Simulation summary

Task: estimate the PBEsol (partly with r2SCAN force constants) + T-matrix and Boltzmann transport result for a H dopant on an O site in monoclinic hafnium oxide in P21/c (threefold-coordinated O site, -1 charge state, off-center H, free-carrier scattering neglected, defect concentration 1×10²⁰ cm⁻³, directionally averaged) (remark: the same calculation in r2SCAN missed its lab check on dopants that give free carriers; the defect's scattering is probably a little low; the change in the bonds probably reaches beyond the atoms calculated; the host's anharmonic force constants fit less well than usual; rough, as an atom is too loosely held to be harmonic).
Answer: lattice thermal conductivity κL at 300 K including only the force-constant perturbation of the defect 10.0 W m-1 K-1

Q: What does r2SCAN + T-matrix and Boltzmann transport give for a Ca dopant on a Ge site in zinc-blende Ge0.5Si0.5 (ordered supercell, defect charge -2, Ca displaced from the lattice site after relaxation, excluding scattering by free carriers) (remark: this method missed its lab check on dopants that give free carriers; rough, as it's largely extrapolated to long waves; the real, disordered material conducts heat much less well; rough, as an atom is too loosely held to be harmonic)?
A: The κ_lat(300 K) at a defect concentration of 1×10²¹ cm⁻³ is 9.38 W m-1 K-1.

Task: estimate the PBEsol (partly with r2SCAN force constants) + T-matrix and Boltzmann transport result for a B dopant on a N site in AlN (aluminum nitride) (q = -2, w/o free-carrier scattering, directional avg.) (remark: the same calculation in r2SCAN missed its lab check on dopants that give free carriers; the defect's scattering is probably a little low; the change in the bonds probably reaches beyond the atoms calculated).
Answer: lattice thermal conductivity at 300 K for a defect concentration of 1 × 10¹⁷ cm⁻³ 312 W m-1 K-1, phononic thermal conductivity at 300 K with 1 × 10¹⁸ defects per cubic centimeter 308 W m-1 K-1, κ_lat(300 K) at a defect concentration of 1×10¹⁹ cm⁻³ 275 W m-1 K-1, kph (300 K, defect conc. 1e20 cm⁻³) 162 W m-1 K-1 and κ_lat(300 K) at a defect concentration of 1×10²¹ cm⁻³ 56.1 W m-1 K-1

Q: What does r2SCAN + T-matrix and Boltzmann transport give for a Pt dopant on a C site in 4H-silicon carbide in P63mc (4H structure, k site of the C sublattice, defect charge +2, 1e20 defects per cm³, phonon-carrier scattering excluded, isotropic average) (remark: this method missed its lab check on dopants that give free carriers; the defect's scattering is probably a little low)?
A: The lattice thermal conductivity κL at 300 K including only the force-constant perturbation of the defect is 222 W m-1 K-1.

Q: What does PBEsol (partly with r2SCAN force constants) + T-matrix and Boltzmann transport give for a F dopant on an As site in cubic boron arsenide in F-43m (neutral, F relaxed off-center) (remark: the same calculation in r2SCAN missed its lab check; rough, as it's largely extrapolated to long waves; from a small supercell, whose images affect the defect strongly)?
A: The κ_lat(300 K) at a defect concentration of 1×10²¹ cm⁻³ is 32.5 W m-1 K-1.

Q: What does r2SCAN + T-matrix and Boltzmann transport give for As on B's site in zinc-blende BP in F-43m (neutral) (remark: this method missed its lab check; rough, as it's largely extrapolated to long waves; rough, as its electronic state depends on the k-points)?
A: The κ_lat(300 K) at a defect concentration of 1×10²¹ cm⁻³ is 40.6 W m-1 K-1.

Q: What does PBEsol (partly with r2SCAN force constants) + T-matrix and Boltzmann transport give for Si in an interstitial position in GaN (gallium nitride) (q = +4, w/o free-carrier scattering, directional avg.) (remark: the same calculation in r2SCAN missed its lab check on dopants that give free carriers; the defect's scattering is probably a little low)?
A: The lattice thermal conductivity at 300 K for a defect concentration of 1 × 10¹⁷ cm⁻³ is 223 W m-1 K-1, the phononic thermal conductivity at 300 K with 1 × 10¹⁸ defects per cubic centimeter is 214 W m-1 K-1, the κ_lat(300 K) at a defect concentration of 1×10¹⁹ cm⁻³ is 163 W m-1 K-1, the kph (300 K, defect conc. 1e20 cm⁻³) is 78.5 W m-1 K-1 and the κ_lat(300 K) at a defect concentration of 1×10²¹ cm⁻³ is 31.7 W m-1 K-1.

Q: What does PBEsol (partly with r2SCAN force constants) + T-matrix and Boltzmann transport give for the silicon monovacancy (V_Si) in beta-silicon nitride (1E20 defects/cc, defect charge -4, free-carrier scattering off) (remark: the same calculation in r2SCAN missed its lab check on dopants that give free carriers; the defect's scattering is probably a little low; this method makes the pure crystal's conductivity far too high; a lower structure may have been missed; this charge state may not be the stable one)?
A: The lattice thermal conductivity perpendicular to the c axis at 300 K is 52.5 W m-1 K-1 and the κph(300 K) along c is 90.2 W m-1 K-1.

Task: estimate the HSE06 (partly with r2SCAN force constants) + T-matrix and Boltzmann transport result for a Si dopant on a B site in cubic boron nitride (1E20 defects/cc, defect charge +1, free-carrier scattering off) (remark: the same calculation in r2SCAN missed its lab check on dopants that give free carriers; the defect's scattering is probably a little low).
Answer: κph at 300 K for a 20 nm phonon-boundary scattering length 60.2 W m-1 K-1, κph at 300 K for a 100 nm phonon-boundary scattering length 159 W m-1 K-1 and κph at 300 K for a 1000 nm phonon-boundary scattering length 331 W m-1 K-1

Task: estimate the HSE06 (partly with r2SCAN force constants) + T-matrix and Boltzmann transport result for Fe on Al's site in α-Al2O3 in R-3c (neutral, 5 unpaired electrons, 1e20 defects/cm³, averaged over directions) (remark: the same calculation in r2SCAN missed its lab check; leaves out scattering by the defect's spin or reorientation).
Answer: κL (300 K, defect mass perturbation only) 34.6 W m-1 K-1 and lattice thermal conductivity κL at 300 K including only the force-constant perturbation of the defect 36.3 W m-1 K-1

Q: What does r2SCAN + T-matrix and Boltzmann transport give for a Sn dopant on a Ge site in rutile germanium dioxide in P42/mnm (neutral, defect concentration 1 × 10²⁰ cm⁻³) (remark: this method missed its lab check)?
A: The lattice thermal conductivity perpendicular to the c axis at 300 K is 38.5 W m-1 K-1 and the κph(300 K) along c is 61.8 W m-1 K-1.

Q: What does HSE06 (partly with r2SCAN force constants) + T-matrix and Boltzmann transport give for Ar in an interstitial position in Si (silicon) (neutral, defect concentration 1 × 10²⁰ cm⁻³) (remark: the same calculation in r2SCAN missed its lab check)?
A: The κph at 300 K for a 20 nm phonon-boundary scattering length is 12.5 W m-1 K-1, the κph at 300 K for a 100 nm phonon-boundary scattering length is 23.5 W m-1 K-1 and the κph at 300 K for a 1000 nm phonon-boundary scattering length is 41.4 W m-1 K-1.

Q: What does r2SCAN + T-matrix and Boltzmann transport give for Fe on In's site in bixbyite In2O3 in Ia-3 (S6-symmetric In site, charge +2, 3 unpaired electrons, no free-carrier scattering, 1e20 defects/cm³) (remark: this method missed its lab check on dopants that give free carriers; the defect's scattering is probably a little low; leaves out scattering by the defect's spin or reorientation; the change in the bonds probably reaches beyond the atoms calculated)?
A: The κph at 300 K for a 20 nm phonon-boundary scattering length is 3.44 W m-1 K-1, the κph at 300 K for a 100 nm phonon-boundary scattering length is 5.66 W m-1 K-1 and the κph at 300 K for a 1000 nm phonon-boundary scattering length is 9.55 W m-1 K-1.

Task: estimate the HSE06 (partly with r2SCAN force constants) + T-matrix and Boltzmann transport result for a Ge dopant on a Ga site in corundum-type gallium oxide (charge state +1, free-carrier scattering neglected, defect concentration 1 × 10²⁰ cm⁻³, directionally averaged) (remark: the same calculation in r2SCAN missed its lab check on dopants that give free carriers).
Answer: κL (300 K, defect mass perturbation only) 14.7 W m-1 K-1

Task: estimate the r2SCAN + T-matrix and Boltzmann transport result for Cr on Zn's site in ZnInGaO4 in R3m (ordered model, charge +2, 2 unpaired electrons, no free-carrier scattering, 1e20 defects/cm³, averaged over directions) (remark: this method missed its lab check on dopants that give free carriers; leaves out scattering by the defect's spin or reorientation; the real, disordered material conducts heat much less well).
Answer: κL (300 K, defect mass perturbation only) 24.6 W m-1 K-1

Task: estimate the HSE06 (partly with r2SCAN force constants) + T-matrix and Boltzmann transport result for a P dopant on a Mg site in MgO (magnesium oxide) (q = +1, without phonon-carrier scattering) (remark: the same calculation in r2SCAN missed its lab check on dopants that give free carriers; the defect's scattering is probably a little low).
Answer: lattice thermal conductivity at 300 K for a defect concentration of 1 × 10¹⁷ cm⁻³ 54.8 W m-1 K-1, phononic thermal conductivity at 300 K with 1 × 10¹⁸ defects per cubic centimeter 54.6 W m-1 K-1, κ_lat(300 K) at a defect concentration of 1×10¹⁹ cm⁻³ 52.5 W m-1 K-1, kph (300 K, defect conc. 1e20 cm⁻³) 40.3 W m-1 K-1 and κ_lat(300 K) at a defect concentration of 1×10²¹ cm⁻³ 20.7 W m-1 K-1

Q: What does PBEsol (partly with r2SCAN force constants) + T-matrix and Boltzmann transport give for Li in an interstitial position in ZnO (zinc oxide) (charge state +1, free-carrier scattering neglected, defect concentration 1 × 10²⁰ cm⁻³, directionally averaged) (remark: the same calculation in r2SCAN missed its lab check on dopants that give free carriers; the defect's scattering is probably a little low)?
A: The κph at 300 K for a 20 nm phonon-boundary scattering length is 8.64 W m-1 K-1, the κph at 300 K for a 100 nm phonon-boundary scattering length is 15.9 W m-1 K-1 and the κph at 300 K for a 1000 nm phonon-boundary scattering length is 26.2 W m-1 K-1.

Task: estimate the r2SCAN + T-matrix and Boltzmann transport result for a substitutional Be impurity in Ge (germanium) (1E20 defects/cc, defect charge -2, free-carrier scattering off) (remark: this method missed its lab check on dopants that give free carriers).
Answer: κph at 300 K for a 20 nm phonon-boundary scattering length 7.35 W m-1 K-1, κph at 300 K for a 100 nm phonon-boundary scattering length 15.2 W m-1 K-1 and κph at 300 K for a 1000 nm phonon-boundary scattering length 27.4 W m-1 K-1

Task: estimate the HSE06 (partly with r2SCAN force constants) + T-matrix and Boltzmann transport result for a substitutional O impurity in C (carbon) in Fd-3m (1E20 defects/cc, defect charge +2, free-carrier scattering off) (remark: the same calculation in r2SCAN missed its lab check on dopants that give free carriers; from a small supercell, whose images affect the defect strongly).
Answer: κL (300 K, defect mass perturbation only) 2240 W m-1 K-1 and lattice thermal conductivity κL at 300 K including only the force-constant perturbation of the defect 977 W m-1 K-1

Task: estimate the r2SCAN + T-matrix and Boltzmann transport result for Hf on Ga's site in zinc-blende GaP in F-43m (charge +1, no free-carrier scattering) (remark: this method missed its lab check on dopants that give free carriers; the defect's scattering is probably a little low).
Answer: lattice thermal conductivity at 300 K for a defect concentration of 1 × 10¹⁷ cm⁻³ 102 W m-1 K-1, phononic thermal conductivity at 300 K with 1 × 10¹⁸ defects per cubic centimeter 91.4 W m-1 K-1, κ_lat(300 K) at a defect concentration of 1×10¹⁹ cm⁻³ 61.7 W m-1 K-1, kph (300 K, defect conc. 1e20 cm⁻³) 31.2 W m-1 K-1 and κ_lat(300 K) at a defect concentration of 1×10²¹ cm⁻³ 12.5 W m-1 K-1

Q: What does PBEsol (partly with r2SCAN force constants) + T-matrix and Boltzmann transport give for Fe in an interstitial position in GaAs (gallium arsenide) (1 × 10^20 defects per cm^3, each with charge +1 and 3 unpaired electrons, no phonon scattering by free carriers) (remark: the same calculation in r2SCAN missed its lab check on dopants that give free carriers; the defect's scattering is probably a little low; leaves out scattering by the defect's spin or reorientation; rough, as an atom is too loosely held to be harmonic; sensitive to a small gap between the defect's levels)?
A: The κph at 300 K for a 20 nm phonon-boundary scattering length is 4.86 W m-1 K-1, the κph at 300 K for a 100 nm phonon-boundary scattering length is 8.90 W m-1 K-1 and the κph at 300 K for a 1000 nm phonon-boundary scattering length is 13.3 W m-1 K-1.

Task: estimate the PBEsol (partly with r2SCAN force constants) + T-matrix and Boltzmann transport result for the oxygen monovacancy (V_O) in baddeleyite (zirconia) (3-fold O site, q = +2, no phonon-carrier scattering, isotropic average) (remark: the same calculation in r2SCAN missed its lab check on dopants that give free carriers; the defect's scattering is probably a little low; the host's anharmonic force constants fit less well than usual; a lower structure may have been missed; this charge state may not be the stable one).
Answer: lattice thermal conductivity at 300 K for a defect concentration of 1 × 10¹⁷ cm⁻³ 10.7 W m-1 K-1, phononic thermal conductivity at 300 K with 1 × 10¹⁸ defects per cubic centimeter 10.7 W m-1 K-1, κ_lat(300 K) at a defect concentration of 1×10¹⁹ cm⁻³ 10.5 W m-1 K-1, kph (300 K, defect conc. 1e20 cm⁻³) 9.07 W m-1 K-1 and κ_lat(300 K) at a defect concentration of 1×10²¹ cm⁻³ 5.28 W m-1 K-1

Q: What does PBEsol (partly with r2SCAN force constants) + T-matrix and Boltzmann transport give for an O dopant on a N site in InN (indium nitride) (charge state +1, free-carrier scattering neglected, defect concentration 1 × 10²⁰ cm⁻³, directionally averaged) (remark: the same calculation in r2SCAN missed its lab check on dopants that give free carriers; the host's gap nearly or wholly closes in this functional)?
A: The κL (300 K, defect mass perturbation only) is 112 W m-1 K-1.

Task: estimate the PBEsol (partly with r2SCAN force constants) + T-matrix and Boltzmann transport result for a Mg dopant on a Sn site in rutile tin dioxide (charge state -2, free-carrier scattering neglected, defect concentration 1 × 10²⁰ cm⁻³, directionally averaged) (remark: the same calculation in r2SCAN missed its lab check on dopants that give free carriers).
Answer: κL (300 K, defect mass perturbation only) 33.3 W m-1 K-1

Q: What does PBEsol (partly with r2SCAN force constants) + T-matrix and Boltzmann transport give for a Ga dopant on an Al site in zinc-blende aluminum phosphide (neutral, defect concentration 1 × 10²⁰ cm⁻³) (remark: the same calculation in r2SCAN missed its lab check)?
A: The κL (300 K, defect mass perturbation only) is 53.7 W m-1 K-1 and the lattice thermal conductivity κL at 300 K including only the force-constant perturbation of the defect is 81.8 W m-1 K-1.